First-principles data

At the r2SCAN+rVV10 level, initially unpassivated tungsten (110) surface with nitrogen adsorbed to an areal density of 1.2 atoms/nm² (0.85 nm² cell) shows a mean net atomic charge (Bader) of added N with 3 W neighbors of -1.36 e and a mean N-W bond distance for added N coordinated to 3 W of 2.020 Å. At the r2SCAN+rVV10 level, initially clean monoclinic WO3(001) with 0.9 O atoms per nm² replaced by S (1.08 nm² cell) shows a mean net atomic charge (Bader) of added S with 1 W neighbors of -0.49 e and a mean S-W bond distance for added S coordinated to 1 W of 2.116 Å. According to r2SCAN+rVV10, the clean (111) surface of Cu2O following HCl adsorption to a coverage of 14.5 molecules/nm² (1.24 nm² cell) (remark: a rebuilt layer, which a real surface needn't reach) has a mean net atomic charge (Bader) of added H with 1 O neighbors of 0.64 e and a mean H-O bond distance for added H coordinated to 1 O of 0.993 Å. At the r2SCAN+rVV10 level, the clean (110) surface of GaAs following HBr adsorption to a coverage of 6.7 molecules/nm² (1.35 nm² cell) (remark: a rebuilt layer, which a real surface needn't reach) shows a mean net atomic charge (Bader) of added Br with 1 Ga neighbors of -0.53 e and a mean Br-Ga bond distance for added Br coordinated to 1 Ga of 2.316 Å.